Q: What does r²SCAN+rVV10 give for a cubic TiC (100)/cubic CaO (100) stack (remark: this method failed a lab check: work of separation)?
A: The separation work is 0.661 J/m².

Q: What does r2SCAN give for Ir4Zn2GaAl (P4/mmm)?
A: The atomic volume is 13.5 A^3/atom.

Q: What does r²SCAN+rVV10 with HSE06 band edges give for trigonal MgCl2 (0001) deposited on SiO2 (101) [P4_12_12]?
A: The ΔE_v (MgCl2 relative to SiO2) is -1.13 eV and the ΔE_c (MgCl2 relative to SiO2) is -1.68 eV.

Task: estimate the r²SCAN+rVV10 with HSE06 band edges result for cubic TiN (100) deposited on cubic CaSe (100), coincidence cell 2 (remark: this method failed a lab check: a barrier's change between two metals on one substrate).
Answer: barrier height Φ_Bn 0.570 eV and barrier height Φ_Bp 2.28 eV

Q: What does r²SCAN+rVV10 with HSE06 band edges give for cubic SrO (100) deposited on orthorhombic CsPbBr3 (010)?
A: The ΔE_v (SrO relative to CsPbBr3) is -0.640 eV and the ΔE_c (SrO relative to CsPbBr3) is 2.47 eV.

Q: What does r²SCAN+rVV10 give for Cmcm CaSO4(100) on P63mc CdS(10-10), fit 2?
A: The separation work is 0.271 J/m², the shortest nearest-neighbor distance across the interface is 2.47 Å and the interface dipole is -0.301 eV.

Task: estimate the r²SCAN+rVV10 with HSE06 band edges result for cubic KCl (110) deposited on orthorhombic BaCeO3 (001), coincidence cell 2.
Answer: ΔE_v (KCl relative to BaCeO3) -1.62 eV and ΔE_c (KCl relative to BaCeO3) 1.08 eV

Q: What does r²SCAN+rVV10 give for a rhombohedral GeTe (11-20)/zinc-blende ZnTe (110) stack?
A: The separation work is 0.649 J/m², the shortest nearest-neighbor distance across the interface is 2.69 Å and the interface dipole is -0.0272 eV.

Q: What does r²SCAN+rVV10 give for an orthorhombic TiSi (110)/orthorhombic Zn2SnO4 (100) [spinel (110)] stack?
A: The shortest nearest-neighbor distance across the interface is 1.70 Å and the interface dipole is -0.771 eV.

Task: estimate the r2SCAN result for tungsten pentoxide (W2O5) (C2/c).
Answer: theoretical density 9.10 g cm⁻³, energy above the convex hull of competing phases 71 meV/atom, cohesive energy E_c 6.48 eV atom⁻¹ and density of states at the Fermi level 0.38 per eV per atom

Task: estimate the r²SCAN+rVV10 result for a tetragonal AgYTe2 (001)/tetragonal HfO2 (001) stack.
Answer: separation work 0.677 J/m², shortest nearest-neighbor distance across the interface 2.28 Å and interface dipole -0.0167 eV

Task: estimate the r²SCAN+rVV10 with HSE06 band edges result for cubic Xe (100) deposited on tetragonal InGaAs2 (100) [zincblende (110)].
Answer: ΔE_v (Xe relative to InGaAs2) -3.19 eV and ΔE_c (Xe relative to InGaAs2) 3.22 eV